Simulation summary

Calculations on Ta6V2Pd (space group Immm) (+0.5% uniaxial strain along [010]) with BEEF-vdW yield a density of states within about 0.2 eV of the Fermi energy of 0.929 states/eV per atom, a strain energy Es of 0.269 meV per atom and a uniaxial stress (+ tensile, − compressive) of 0.946 GPa.